Computed values

Within AM05, N2TaV (No. 164) (remark: doubtful: it includes the strain energy of another functional's geometry) is found to have a ΔHf of -1.31 eV atom⁻¹.